- MoW8Ir3Pt3Al9 (P1): PET-OMAD-S (machine-learned potential) transverse speed of sound in a polycrystal 2.471 km/s, elastic Debye temperature 335.5 K
- Be4Ge3Li8Sn (P-43m, cubic): MACE-MPA-0 (machine-learned potential) transverse speed of sound in a polycrystal 3.701 km/s, elastic Debye temperature 520.9 K
- CaCdMg2Se3Te (Immm, orthorhombic): DFT (PBEsol) transverse speed of sound in a polycrystal 2.548 km/s, elastic Debye temperature 293.3 K
- Ni3Pd2PtSi4 (Amm2, orthorhombic): PET-OMat-S (machine-learned potential) transverse speed of sound in a polycrystal 2.390 km/s, elastic Debye temperature 342.6 K
- Cd4S5SeZn2 (P1, triclinic): r2SCAN meta-GGA transverse speed of sound in a polycrystal 2.112 km/s, elastic Debye temperature 245.8 K
- As4CdSn2Zn (I-4, tetragonal): MACE-MPA-0 (machine-learned potential) transverse speed of sound in a polycrystal 1.884 km/s, elastic Debye temperature 208.0 K
- CaO8SrU2 (P2/m, monoclinic): MACE-MPA-0 (machine-learned potential) transverse speed of sound in a polycrystal 2.688 km/s, elastic Debye temperature 375.7 K
- AlBa4GaO2Sr2 (I4/mmm, tetragonal): HSE06 hybrid DFT transverse speed of sound in a polycrystal 2.207 km/s, elastic Debye temperature 232.1 K
- Cr2Mo3N2Pd2W (Fmmm, orthorhombic): MACE-MPA-0 (machine-learned potential) transverse speed of sound in a polycrystal 2.913 km/s, elastic Debye temperature 412.5 K
- Ag3MnPt5 (Imm2, orthorhombic): PET-OMat-S (machine-learned potential) transverse speed of sound in a polycrystal 1.788 km/s, elastic Debye temperature 237.5 K
- Pd10SeS (P-1): DFT (PBEsol) transverse speed of sound in a polycrystal 1.988 km/s, elastic Debye temperature 273.2 K
- AsBe2Sb3SiSn (P1, triclinic): r2SCAN meta-GGA transverse speed of sound in a polycrystal 2.861 km/s, elastic Debye temperature 322.8 K
- CoFeNi6Pt6 (Cm, monoclinic): EAM (force field) transverse speed of sound in a polycrystal 1.948 km/s, elastic Debye temperature 280.4 K
- Ca4MgSTe4 (Immm, orthorhombic): DFT (PBEsol) transverse speed of sound in a polycrystal 2.548 km/s, elastic Debye temperature 275.4 K
- Ca4In3Mg6Zn (P1, triclinic): PET-MAD-S 1.6 (machine-learned potential) transverse speed of sound in a polycrystal 2.489 km/s, elastic Debye temperature 276.4 K
- Mg8S8SeTeZn2 (Cm, monoclinic): MACE-MPA-0 (machine-learned potential) transverse speed of sound in a polycrystal 2.600 km/s, elastic Debye temperature 301.8 K
- Co2Fe2Ni (R3m, rhombohedral): DFT (PBEsol) transverse speed of sound in a polycrystal 2.818 km/s, elastic Debye temperature 427.3 K
- Hg2MgTe3 (Cmc2_1, orthorhombic): DFT (PBEsol) transverse speed of sound in a polycrystal 1.379 km/s, elastic Debye temperature 142.4 K
- Cu4La3S4Te4Y (P1, triclinic): PET-MAD-S 1.6+D3(BJ) (machine-learned potential) transverse speed of sound in a polycrystal 2.240 km/s, elastic Debye temperature 262.8 K
- Ag2As2AuK3 (C2/m, monoclinic): r2SCAN meta-GGA transverse speed of sound in a polycrystal 1.520 km/s, elastic Debye temperature 167.6 K
- Co5Ni6Pt (Pm, monoclinic): PET-OMat-S (machine-learned potential) transverse speed of sound in a polycrystal 3.027 km/s, elastic Debye temperature 447.8 K
- Au3Co2Fe2Ni5 (Cm, monoclinic): MACE-MPA-0 (machine-learned potential) transverse speed of sound in a polycrystal 2.361 km/s, elastic Debye temperature 335.2 K
- Co7Ir (R-3m, rhombohedral): DFT (PBEsol) transverse speed of sound in a polycrystal 3.302 km/s, elastic Debye temperature 491.1 K
- Cu4Mg2S2SnTe6Ti (Cm, monoclinic): PET-OMat-S (machine-learned potential) transverse speed of sound in a polycrystal 1.810 km/s, elastic Debye temperature 201.4 K